DFT results

Within r2SCAN+rVV10, a loss peak (mostly the O-H stretch of hydrogen-bonded OH bonded to La and Si; the lower in wavenumber of 2 such) in the infrared difference spectrum (after less before, reacting groups only, field normal to the surface, 20 cm-1 line width) of the step La-O-H* + Hf(NMe2)4 → La-O-Hf(NMe2)3* + HNMe2 (earlier: LaCp3 binds at O-H and loses Cp as CpH, then H2O replaces the grafted group's Cp with OH, releasing CpH (twice)) on α-cristobalite SiO2(101) with 4.9 single silanols per nm² (1.6 nm² cell) (remark: such values missed their lab check in r2SCAN+rVV10; other bonds also changed, which the equation doesn't show; the product may have lower forms) is found to have a harmonic wavenumber of 2982 cm-1.